We ran WC on elpasolite InNaCs$_{2}$Br$_{6}$ and found that its V/N is 34 Å^3/atom. When HfZr3Au2 (space group P4mm) is calculated with r²SCAN+D3(BJ)-ATM, the V/N is 21 Å^3/atom. When ZrSc$_{2}$Mg (space group P4mm, tetragonal) is calculated with DFT (PBEsol), the V/N is 23 Å^3/atom. When ZnLiCsS$_{2}$ (space group I-4m2, tetragonal) is calculated with PET-OMat-S (machine-learned potential), the V/N is 24 Å^3/atom. We ran DFT (PBEsol) on InSc$_{2}$BN$_{4}$ (space group R3m, rhombohedral) and found that its V/N is 10 Å^3/atom. We ran DFT-LDA on IrNaSe$_{2}$ (space group P-3m1, trigonal) and found that its V/N is 20 Å^3/atom. When GaCuTeS (space group Cc, monoclinic) is calculated with SCAN+rVV10, the V/N is 22 Å^3/atom. We ran r²SCAN+D3(BJ) on Sb$_{4}$O$_{2}$S$_{2}$TeSe (space group Cm, monoclinic) (+1% [010] uniaxial strain) and found that its V/N is 24 Å^3/atom. When ordered Si$_{0.5}$Ge$_{0.5}$ (space group P-6m2, hexagonal) (at a pressure of 3 GPa) is calculated with DFT-LDA, the V/N is 20 Å^3/atom. When ReTi$_{2}$Hf (space group Immm, orthorhombic) is calculated with MS0, the V/N is 17 Å^3/atom. We ran WC on ZnCdMgO$_{3}$ (space group P3m1, trigonal) (at a pressure of 15 GPa) and found that its V/N is 12 Å^3/atom. When ordered In$_{0.5}$Al$_{0.5}$P (space group P3m1, trigonal) (-1.5% [0001] uniaxial strain) is calculated with DFT (PBEsol), the V/N is 23 Å^3/atom.